Simulation summary

1. hexagonal BaTiO<sub>3</sub>, +1% uniaxial strain along [0001]: PBE mean transverse normal strain -0.219 %
2. corundum-type Lu<sub>2</sub>S<sub>3</sub>, +1% uniaxial strain along [11-20]: PBEsol mean transverse normal strain -0.364 %
3. CuPt-ordered InAlP<sub>2</sub> (space group R3m, No. 160), +0.75% uniaxial strain along [11-20]: PBE mean transverse normal strain -0.193 %
4. Ga<sub>2</sub>SeS (space group P6<sub>3</sub>mc, No. 186), -1% uniaxial strain along [1-100]: PBE+D3(BJ) mean transverse normal strain 0.233 %
5. MnFeNi6 (space group P4/mmm), +1% uniaxial strain along [001]: LDA mean transverse normal strain -0.351 %
6. CuAu-ordered Ga<sub>2</sub>AsSb, +3% uniaxial strain along [001]: PBE (remark: doubtful) mean transverse normal strain -0.795 %
7. Sn<sub>3</sub>S<sub>5</sub>Se (space group P3m1, No. 156), +1.5% uniaxial strain along [0001]: PBE+D3(BJ) mean transverse normal strain -0.130 %
8. In<sub>2</sub>Ga<sub>4</sub>As<sub>5</sub>Sb (space group P3m1, No. 156), +1% uniaxial strain along [11-20]: r²SCAN mean transverse normal strain -0.235 %